Computed values

The band of the bend of OH bonded to Si (the highest in wavenumber of 3 such; one mode per cell) at the reacting site after the step Si-O-H* + HfCl4 → Si-O-HfCl3* + HCl (earlier: SiCl4 binds at O-H and loses Cl as HCl, then H2O replaces the grafted group's Cl with OH, releasing HCl (three times)) on (101) surface of α-cristobalite SiO2 with 4.9 Q³ silanols/nm² (slab model with a cell area of 1.6 nm²) was studied in r2SCAN+rVV10 (remark: not checked against measurements; the product may have lower forms), where its infrared intensity (per cell, field normal to the surface) equals 12 km/mol.